{"formula": "monolayer MoTeSe stacked on monolayer MoSeTe", "xc": "r²SCAN+rVV10 with HSE06 band edges", "remark": "this method failed a lab check: barrier for holes", "hole barrier from the lower sheet into the upper [eV]": 0.684}
{"formula": "NiGe(212)/Ge(001) contact with Se dopant atoms on interfacial Ge sites", "case": "sheet concentration of 1.55×10¹⁴ atoms/cm²", "xc": "HSE06", "remark": "the contact is strongly strained; an idealized interface; the same calculation in r2SCAN failed its lab check", "energy relative to the main interface site (in place of Ge, in the interior of Ge) [eV]": 1.77, "energy relative to the main interface site (in place of Ge, in the third atomic layer of Ge) [eV]": 0.60, "energy relative to the main interface site (in place of Ge, in the first atomic layer of Ge) [eV]": 0.00, "energy relative to the main interface site (in place of Ge, in the interior of NiGe) [eV]": 0.69}